DFT results

Within r2SCAN meta-GGA, HfZrSn2S8 (C2/m) (-0.5% uniaxial strain along [010]) is found to have a maximum distance from Zr to its first-shell neighbors of 2.621 Å and a mean transverse strain ε_trans of 0.117 %.
HfZr2GeO8 (Amm2) was studied in r2SCAN meta-GGA, where its maximum distance from Zr to its first-shell neighbors equals 2.059 Å.
Within GGA-PBE, polar orthorhombic zirconium oxide (-0.8% uniaxial strain along [001]) is found to have a maximum distance from Zr to its first-shell neighbors of 2.292 Å and a mean transverse strain ε_trans of 0.182 %.
Within GGA-PBE, Hf2ZrTiO8 (Pmm2) (-2% biaxial strain in the (001) plane) is found to have a maximum distance from Zr to its first-shell neighbors of 2.169 Å and a strain along the (001) plane normal of 3.165 %.
Within GGA-PBEsol, Zr4Cr3N7 (C2/m) (-3% uniaxial strain along [100]) is found to have a maximum distance from Zr to its first-shell neighbors of 2.275 Å and a mean transverse strain ε_trans of 0.702 %.
Within GGA-PBEsol, ZrTaSiGe (Pmm2) (+0.5% biaxial strain in the (010) plane) is found to have a maximum distance from Zr to its first-shell neighbors of 3.182 Å and a strain along the (010) plane normal of -0.475 %.
ordered Hf0.5Zr0.5O2 (Pc) (+1.5% biaxial strain in the (100) plane) was studied in GGA-PBE, where its maximum distance from Zr to its first-shell neighbors equals 2.363 Å and its strain along the (100) plane normal equals -0.910 %.
Within r2SCAN meta-GGA, ZrSnO4 (C2) (+1% biaxial strain in the (001) plane) is found to have a maximum distance from Zr to its first-shell neighbors of 1.960 Å and a strain along the (001) plane normal of -0.244 %.